Computed values

Calculations on trigonal Co2Zn2Nb2O9 in No. 165 with PBE+U yield a largest single-site spin moment (m_max) of 2.720 Bohr magnetons.